DFT results

Formula	Symmetry	Case	Functional	Remark	Result	experiment
(111) Ca1 Tl3 surface	Pm-3m	film 22.0 angstroms in thickness	rMS-RPBEl	-	vacuum work function 3.37 eV	-
SrO	P63/mmc	(10-11) surface, 6.0 Å film	HSE06	-	EA 2.39 eV	SrO (Fm-3m): electron affinity 1 eV
Ni1 P1 Y1	P63/mmc	neutral carbon interstitial, 36-site supercell	N12	-	average DOS within approximately ±0.4 eV of the Fermi level 0.485 states/eV per atom	-
barium indate	C2/m	-	optB86b-vdW	doubtful	orientationally averaged effective hole mass (harmonic average) 1.396 m_e	-